Calculated properties

[PBEsol on HSE06 geometries] HfZrO4 in Pc, #7, W_{Hf} center, polar orthorhombic phase, Hf and Zr in alternate (001) planes, charge -2, spin 1, about C1 symmetry, nucleus: O with 2 Zr at 1.99 to 2.10 Å and 1 W at 2.07 Å, 2.07 Å from the atom with the most spin (remark: this charge is never the stable one; the sign means little, as η is near 1): ¹⁷O NQCC = -1.95 MHz
[r2SCAN on HSE06 geometries] A-La2O3, O_{i}–Zr_{La} center, charge 0, spin 1/2, about Cs symmetry, nucleus: O with 1 O at 2.12 Å and 5 La at 2.42 to 2.99 Å, with the most spin (remark: this charge is never the stable one): ¹⁷O NQCC = -7.39 MHz, spin-up minus spin-down electron count in the atom's Voronoi cell = 0.477 electrons
[r2SCAN on HSE06 geometries] baddeleyite (ZrO2), Ta_{Zr}–C_{O} center, charge 0, spin 1/2, on the O site with 4 Zr at a mean 2.21 Å, about C1 symmetry, nucleus: O with 4 Zr at 2.15 to 2.27 Å, 2.76 Å from the atom with the most spin (remark: this charge is never the stable one): ¹⁷O NQCC = -0.71 MHz, spin-up minus spin-down electron count in the atom's Voronoi cell = 0.021 electrons
[r2SCAN on HSE06 geometries] alpha-Al2O3, V_{Al}–Zn_{Al} center, charge -1, spin 3/2, about C1 symmetry, nucleus: O with 4 Al at 1.86 to 2.07 Å, 4.86 Å from the atom with the most spin (remark: the ground state is unsure): ¹⁷O NQCC = 3.27 MHz, spin-up minus spin-down electron count in the atom's Voronoi cell = 0.144 electrons
[r2SCAN on HSE06 geometries] monoclinic HfO2, Sn_{Hf}–Sn_{Hf} center, charge +1, spin 1/2, about C1 symmetry, nucleus: O with 1 Sn at 2.17 Å and 2 Hf at 2.18 to 2.24 Å, with the most spin: ¹⁷O NQCC = -9.17 MHz, spin-up minus spin-down electron count in the atom's Voronoi cell = 0.610 electrons
[r2SCAN on HSE06 geometries] beta-Ga2O3 in C2/m, Hf on Ga's site next to Zn on Ga's site, charge +1, spin 1/2, on the Ga site with 4 O at a mean 1.84 Å and the Ga site with 6 O at a mean 2.00 Å, about C1 symmetry, nucleus: O with 2 Ga at 1.90 to 2.02 Å and 1 Zn at 1.98 Å, with the most spin: ¹⁷O NQCC = -7.16 MHz, spin-up minus spin-down electron count in the atom's Voronoi cell = 0.602 electrons
[r2SCAN on HSE06 geometries] rutile GeO2 in P42/mnm, #136, V_{Ge}–As_{Ge} center, charge -2, spin 1/2, about C1 symmetry, nucleus: O with 3 Ge at 1.87 to 1.91 Å, 2.67 Å from the atom with the most spin: ¹⁷O NQCC = 7.33 MHz, spin-up minus spin-down electron count in the atom's Voronoi cell = 0.021 electrons
[PBEsol on HSE06 geometries] MgO in Fm-3m, Sc on Mg's site next to Sc on Mg's site, charge 0, spin 1, about D2h symmetry, nucleus: O with 5 Mg at 2.07 to 2.12 Å and 1 Sc at 2.25 Å, 2.25 Å from the atom with the most spin, mean of 4 alike (remark: the sign means little, as η is near 1): ¹⁷O NQCC = 0.21 MHz